First-principles data

Within r2SCAN+U+rVV10, Fe(N2H5)2(SO4)2 [P-1] is found to have a square root of the per-axis mean-square displacement (MSD) of Fe at 0 K of 0.046 Å, a square root of the per-axis mean-square displacement (MSD) of N at 0 K of 0.065 Å, a square root of the per-axis mean-square displacement (MSD) of H at 0 K of 0.137 Å, a square root of the per-axis mean-square displacement (MSD) of S at 0 K of 0.045 Å and a square root of the per-axis mean-square displacement (MSD) of O at 0 K of 0.066 Å. ZnCr5S8 [I-4m2] was studied in r²SCAN, where its square root of the per-axis mean-square displacement (MSD) of Zn at 0 K equals 0.045 Å, its square root of the per-axis mean-square displacement (MSD) of Cr at 0 K equals 0.043 Å and its square root of the per-axis mean-square displacement (MSD) of S at 0 K equals 0.048 Å. SmNiGa2 [Cmmm] was studied in r²SCAN, where its square root of the per-axis mean-square displacement (MSD) of Sm at 0 K equals 0.036 Å, its square root of the per-axis mean-square displacement (MSD) of Ni at 0 K equals 0.043 Å and its square root of the per-axis mean-square displacement (MSD) of Ga at 0 K equals 0.043 Å. Within r²SCAN, double perovskite La2MgIrO6 is found to have a square root of the per-axis mean-square displacement (MSD) of La at 0 K of 0.034 Å, a square root of the per-axis mean-square displacement (MSD) of Mg at 0 K of 0.047 Å, a square root of the per-axis mean-square displacement (MSD) of Ir at 0 K of 0.025 Å and a square root of the per-axis mean-square displacement (MSD) of O at 0 K of 0.057 Å. Ba3Lu4O9 [R32] was studied in r²SCAN, where its square root of the per-axis mean-square displacement (MSD) of Ba at 0 K equals 0.043 Å, its square root of the per-axis mean-square displacement (MSD) of Lu at 0 K equals 0.029 Å and its square root of the per-axis mean-square displacement (MSD) of O at 0 K equals 0.064 Å. Within r²SCAN, CsCl-type ScCd is found to have a square root of the per-axis mean-square displacement (MSD) of Sc at 0 K of 0.050 Å and a square root of the per-axis mean-square displacement (MSD) of Cd at 0 K of 0.045 Å. Within r²SCAN, CaPtTeO6 [P312] is found to have a square root of the per-axis mean-square displacement (MSD) of Ca at 0 K of 0.047 Å, a square root of the per-axis mean-square displacement (MSD) of Pt at 0 K of 0.026 Å, a square root of the per-axis mean-square displacement (MSD) of Te at 0 K of 0.029 Å and a square root of the per-axis mean-square displacement (MSD) of O at 0 K of 0.054 Å. Within r2SCAN+rVV10, vacancy-ordered double perovskite Cs2TeBr6 is found to have a square root of the per-axis mean-square displacement (MSD) of Cs at 0 K of 0.053 Å, a square root of the per-axis mean-square displacement (MSD) of Te at 0 K of 0.040 Å and a square root of the per-axis mean-square displacement (MSD) of Br at 0 K of 0.057 Å.